Calculated properties

Ba$_2$GeO$_2$Te$_2$ [#11], (010) surface plane, 12.8 Å film
functional: r²SCAN
ionisation energy: 5.19 eV

CdZn$_2$S$_3$ [#8], neutral Cd monovacancy (site 1 of 2), 36-atom cell, from the pure elements
functional: PET-OMat-S+D3(BJ) (machine-learned potential)
E$_{form}$: 3.45 eV

NiAg8 [I4/mmm], neutral H interstitial, 27-atom cell
functional: rVV10
DOS near E$_F$ (about ±0.4 eV): 0.341 states/eV per atom

KLaTi$_2$O$_6$ [#123], Sb incorporated on the Ti sublattice, 1 in 8
functional: GGA-PBEsol
remark: doubtful
largest single-site spin moment (m$_{max}$): 0.091 μB

Cd7ZnSe5Te3 [P3m1], neutral Cd vacancy (site 6 of 7), 48-atom cell
functional: r2SCAN+D3(BJ)
remark: doubtful
total spin moment m$_s$ of the cell: 0.137 μB
largest single-site spin moment (m$_{max}$): 0.030 μB

ZrTaC, film with its surfaces parallel to the (110) planes, about 9 Å thick (on the ordered crystal's own axes)
functional: N12
work function: 2.65 eV

Nb$_5$BGe$_3$ [#193], neutral Ge monovacancy, 36-atom cell
functional: HSE
DOS near E$_F$ (about ±0.4 eV): 0.391 states/eV per atom

BaGeAs$_2$ [#122], (110) surface plane, 10.5 Å film
functional: HSE
surface energy per unit area: 0.40 J/m²

CuFeCl$_3$Br [#1]
functional: r²SCAN
calculated maximum gap around the Fermi energy: 0.910 eV
calculated HOMO-LUMO gap: 0.910 eV

Nb$_3$W$_4$Mo$_4$ [#12], (110) surface plane, 8.9 Å film
functional: vdW-DF2
DOS near E$_F$ (about ±0.2 eV): 0.819 states/eV per atom

Li$_2$NbF$_6$ [#162], (10$\bar{1}$0) surface plane, 17.1 Å film
functional: r²SCAN
remark: doubtful: a missing or small moment may come from starting with too little spin, or none
work function: 2.80 eV

Sc$_2$Pt$_4$AlGe [#38], neutral Al antisite on the Pt site (next to 2 Al, 1 Ge, 4 Pt and 4 Sc), 24-atom cell, from the pure elements
functional: GGA-PBEsol
E$_{form}$: 0.98 eV